When BaYAgSSe2 (space group #63) is calculated with PBEsol, the static permittivity is 16.3. We ran r²SCAN on AuInSe2 (space group #1) and found that its static permittivity is 12.0. When Sr2CdO3 (space group #71) is calculated with r²SCAN (remark: doubtful: two programs disagree under PBEsol), the static permittivity is 31.6. When Ba2YAg5S6 (space group #12) is calculated with r²SCAN, the static permittivity is 14.4. We ran r²SCAN on Ti2N2O (space group #36) and found that its static permittivity is 11.3. We ran LDA on CdSiN2 (space group #122) (-2.4% biaxial strain in the (001) plane) and found that its static permittivity is 10.2. When ordered CaZn1.5Cd0.5SeTe2 (space group #5) is calculated with r²SCAN, the static permittivity is 9.5. We ran PBEsol on Mg2Zn3CdSe4Te2 (space group P1) and found that its static permittivity is 9.8. We ran PBEsol on ScBiSbInO6 (space group R3) and found that its static permittivity is 21.3. When Cs2SrOsO6 (space group #225) (on the lattice of Rb2SrOsO6) is calculated with PBEsol (remark: doubtful), the static permittivity is 13.7. We ran PBEsol on ordered Mg0.25Zn0.75S0.5Se0.25Te0.25 (space group #6) (remark: doubtful) and found that its static permittivity is 9.7. When ordered In0.5Ga0.5YN2 (space group #160) (+3.6% uniaxial strain along [11-20]) is calculated with r²SCAN (remark: doubtful), the static permittivity is 14.0. We ran PBEsol+D3(BJ)-ATM on CsAgMgTe2 (space group #119) (+3% uniaxial strain along [100]) and found that its static permittivity is 10.2. We ran PBEsol on InMoO4F (space group #12) (+1.5% uniaxial strain along [001]) and found that its static permittivity is 6.1. We ran r²SCAN on SrCu2SiS4 (space group I-42m) (+3.6% biaxial strain in the (001) plane) and found that its static permittivity is 11.3. When Cs2BaCd2Se4 (space group #12) (+2.4% uniaxial strain along [100]) is calculated with r²SCAN, the static permittivity is 10.1. We ran PBEsol on YSc2InN4 (space group Pmm2) (remark: doubtful) and found that its static permittivity is 61.0. We ran PBEsol on CsTlBa2Br6 (space group #146) and found that its static permittivity is 7.5. We ran BLYP on zinc-blende BP (space group #216) and found that its static permittivity is 8.8. As measured, it has a static permittivity of 11 (zincblende, 300 K). We ran PBEsol on BaPbBO3Br (space group #143) (-1.2% biaxial strain in the (0001) plane) and found that its static permittivity is 9.9. We ran PBEsol on ordered ZnSe0.6S0.2Te0.2 (space group #8) (+1% biaxial strain in the (001) plane) (remark: doubtful) and found that its static permittivity is 10.7. When HfZrN2O (space group I4mm) is calculated with PBEsol, the static permittivity is 13.9. When Mg6HfO8 (space group #225) is calculated with r²SCAN, the static permittivity is 11.6. We ran PBEsol on MgGa2S3Se (space group #1) (on the lattice of CdGa2S3Se) and found that its static permittivity is 8.8.